DFT results

1. Rb<sub>4</sub>HfSe<sub>4</sub> (P-43m): optB88-vdW mean electron effective mass 0.38 m_e
2. ordered Sn<sub>0.5</sub>Si<sub>0.5</sub>O<sub>2</sub> (P2), +2% (001) biaxial strain: PBEsol energy relative to the unstrained cell 1.181 meV/atom, mean in-plane stress, positive in tension 0.912 GPa